Calculated properties

With PET-OMAD-S (machine-learned potential), we obtain for Rb₂LiNaS₂ in C2, #5 a ΔH_f of -0.97 eV per atom. Calculations on AgScS₂ in R3̄m, #166 with PET-OMAD-S (machine-learned potential) yield a ΔH_f of -1.22 eV per atom. With PBEsol, we obtain for MgZn6O7 in Imm2 a ΔH_f of -1.63 eV per atom. With PBEsol, we obtain for Cd₂MgF₆ in P3̄1m, #162 a ΔH_f of -2.55 eV per atom. Calculations on Ba3SSe2 in Immm with r2SCAN-L yield a ΔH_f of -2.31 eV per atom. Calculations on Al₃AuPd₅Zr₃ in Imm2, #44 with r2SCAN+SOC (remark: doubtful: it includes the strain energy of another functional's geometry) yield a ΔH_f of -0.80 eV per atom. With r2SCAN-L, we obtain for CdK₂SiSe₄ in I4̄, #82 a ΔH_f of -0.95 eV per atom. Calculations on ZnHf₄P in I422, #97 with r2SCAN yield a ΔH_f of -0.67 eV per atom. Calculations on Al₃GaAsSb₃ in P3m1, #156 with LDA yield a ΔH_f of -0.20 eV per atom. With SevenNet-l3i5 (machine-learned potential), we obtain for Sn₄SSe₂Te in P4/mmm, #123 a ΔH_f of -0.37 eV per atom. Calculations on GaB₂N₂As in P3m1, #156 with HSE06 (remark: doubtful: it includes the strain energy of another functional's geometry) yield a ΔH_f of -0.05 eV per atom. With r2SCAN, we obtain for B₂AsSb in R3m, #160 a ΔH_f of 0.18 eV per atom. Calculations on YTeF in P4/nmm, #129 with TPSS (remark: doubtful: it includes the strain energy of another functional's geometry) yield a ΔH_f of -2.01 eV per atom. With mBEEF, we obtain for GeNi₃Si₂ in P4mm, #99 a ΔH_f of -0.18 eV per atom. Calculations on H₂HgF₄ in C2/m, #12 with r2SCAN+D3(BJ) yield a ΔH_f of -1.63 eV per atom. Calculations on Cu₃AuCa₂ in Cm, #8 with PET-OMat-S (machine-learned potential) yield a ΔH_f of -0.31 eV per atom. Calculations on BiSAt in P2₁/m, #11 with HSE06+D3(BJ) yield a ΔH_f of -0.55 eV per atom. With RPA@PBEsol, we obtain for SnNi₂Ta in Fm3̄m, #225 (remark: doubtful: it includes the strain energy of another functional's geometry) a ΔH_f of -0.22 eV per atom. With HSE06, we obtain for KZn4P3 in R-3m a ΔH_f of -0.39 eV per atom. Calculations on WAlS4 in C2/m with PBEsol yield a ΔH_f of -0.72 eV per atom. Calculations on AlSiS3 in P-31m with r2SCAN yield a ΔH_f of -0.92 eV per atom. With LDA, we obtain for VGeAs in I4mm a ΔH_f of -0.27 eV per atom. With HSE06, we obtain for CrTiC₂ in R3m, #160 a ΔH_f of -0.19 eV per atom. Calculations on HfTiTaSn in P4mm with r2SCAN+SOC yield a ΔH_f of -0.24 eV per atom. Calculations on RbPSe₃ in Immm, #71 with PBEsol yield a ΔH_f of -0.50 eV per atom. With TM, we obtain for AlZn₂Rh in I4̄m2, #119 a ΔH_f of -0.47 eV per atom. Calculations on MgAg2SiSe2S2 in Pc with WC (remark: doubtful: it includes the strain energy of another functional's geometry) yield a ΔH_f of -0.57 eV per atom. Calculations on HfMnBr₆ in R3̄, #148 with r2SCAN yield a ΔH_f of -1.55 eV per atom. Calculations on Ga2Al4P3Bi3 in P-4m2 with AM05 yield a ΔH_f of -0.07 eV per atom. With RPA@r2SCAN, we obtain for BiLiF₆ in P312, #149 a ΔH_f of -2.20 eV per atom. Calculations on Mo₂Sn₂SSe₇ in P3m1, #156 with PBEsol (remark: doubtful: it includes the strain energy of another functional's geometry) yield a ΔH_f of -0.25 eV per atom. With rSCAN, we obtain for Sc₂CsF₇ in Cmmm, #65 (remark: doubtful: it includes the strain energy of another functional's geometry) a ΔH_f of -4.06 eV per atom.